Ag2SnTe2S (space group Cc) by r2SCAN => formation enthalpy -0.2 eV per atom